## m-ZrO<sub>2</sub>, Co<sub>Zr</sub> center, charge +2, spin 5/2, about C1 symmetry, nucleus: Co with 6 O at 1.73 to 2.18 Å, part of the defect and with the most spin
DFT-HSE06 results
remark: transition-metal guests' couplings missed their lab check; a lower, rearranged state exists; the ground state is unsure; the orbital term is left out, and may be large
⁵⁹Co HFC principal value A<sub>ii</sub> of least magnitude: -5.22 MHz
cobalt-59 hyperfine coupling tensor eigenvalue with the second-largest absolute value: -50.6 MHz
largest-magnitude principal value of the ⁵⁹Co hyperfine tensor: -102 MHz
core-polarization contribution to the isotropic hyperfine coupling of ⁵⁹Co: -132 MHz